First-principles data

Compound, Symmetry, System, Theory, Remark, Result
HfFeBC, "P4/nmm, tetragonal", (001)-plane biaxial strain: +4.5%, PBEsol, not the ground state, strain-induced change in total energy 61.41 meV atom⁻¹; mean biaxial stress (tension positive) 18.97 GPa
PbSnMgTe3, "Imm2, orthorhombic", (100)-plane biaxial strain: +1%, r²SCAN, -, strain-induced change in total energy 1.571 meV atom⁻¹; mean biaxial stress (tension positive) 0.805 GPa
Zn4Hg3Se3Te4, R3m, -1% biaxial strain in the (0001) plane, PBEsol, -, strain-induced change in total energy 1.568 meV atom⁻¹; mean biaxial stress (tension positive) -0.838 GPa
InGaP2, "P3m1, trigonal", (0001)-plane biaxial strain: +0.75%, PET-OMat-S (machine-learned potential), -, strain-induced change in total energy 1.162 meV atom⁻¹; mean biaxial stress (tension positive) 1.067 GPa
Cd5ZnSSe5, P3m1, -1% biaxial strain in the (0001) plane, SevenNet-0 (machine-learned potential), -, strain-induced change in total energy 1.306 meV atom⁻¹; mean biaxial stress (tension positive) -0.747 GPa
ZnAl2O4 spinel, Fd-3m, +1.2% biaxial strain in the (111) plane, PET-MAD-S 1.6 (machine-learned potential), -, strain-induced change in total energy 3.555 meV atom⁻¹; mean biaxial stress (tension positive) 4.995 GPa
Fe2PtPd4Ni5, "Pm, monoclinic", (001)-plane biaxial strain: +0.75%, EAM (force field), -, strain-induced change in total energy 1.059 meV atom⁻¹; mean biaxial stress (tension positive) 1.768 GPa
As2Se3, "C2/m, monoclinic", -1% uniaxial strain parallel to [010], r2SCAN+D3(BJ), -, strain-induced change in total energy 0.727 meV atom⁻¹; tension-positive uniaxial stress -0.964 GPa
NaBiS2, "I41/amd, tetragonal", +1% axial strain along [110] at fixed cross-section, MACE-MPA-0 (machine-learned potential), -, strain-induced change in total energy 0.700 meV atom⁻¹; tension-positive uniaxial stress 0.926 GPa
Cs2Lu2Bi2S, "I4/mmm, tetragonal", +0.8% uniaxial strain parallel to [100], PET-OMat-S (machine-learned potential), -, strain-induced change in total energy 0.583 meV atom⁻¹; tension-positive uniaxial stress 0.590 GPa
Ir3Se2Te4, C2/m, "+1.5% uniaxial strain along [100], other dimensions held", PET-OMat-S (machine-learned potential), -, strain-induced change in total energy 2.865 meV atom⁻¹; tension-positive uniaxial stress 2.596 GPa
CdTiO3, Pna21, -1.5% biaxial strain in the (010) plane, PBEsol, -, strain-induced change in total energy 4.605 meV atom⁻¹; mean biaxial stress (tension positive) -4.511 GPa
Ba2UP2O10, "C2/m, monoclinic", (100)-plane biaxial strain: +1.5%, PBEsol, -, strain-induced change in total energy 1.750 meV atom⁻¹; mean biaxial stress (tension positive) 1.167 GPa
K2LiScBr6, "I4/m, tetragonal", (001)-plane biaxial strain: -0.75%, PET-OMat-S (machine-learned potential), -, strain-induced change in total energy 0.262 meV atom⁻¹; mean biaxial stress (tension positive) -0.192 GPa
thortveitite-type In2Si2O7, -, +0.8% uniaxial strain parallel to [001], r²SCAN, -, strain-induced change in total energy 0.319 meV atom⁻¹; tension-positive uniaxial stress 1.230 GPa
BaLaCuS2Se, "Cmcm, orthorhombic", (100)-plane biaxial strain: +3%, PBEsol, -, strain-induced change in total energy 10.95 meV atom⁻¹; mean biaxial stress (tension positive) 2.307 GPa